crystal, symmetry, system, method, result
monoclinic InSe, -, "isolated sheet, 3 layers", LDA, ionisation energy 5.69 eV
FeLaSi, P4/nmm, -, PET-OMat-S (machine-learned potential), formation energy from the elements -0.58 eV/atom
ordered Ga₀.₄Al₀.₆P₀.₄As₀.₆, Cm, "neutral Al vacancy (site 2 of 3), 30-atom cell", LDA, calculated largest energy gap near the Fermi level 1.094 eV; calculated energy gap between occupied and unoccupied states 0.000 eV
AgP₂SbSe₆, C2, "isolated sheet, 1 layer", HSE06@PBE, calculated smallest direct gap 2.437 eV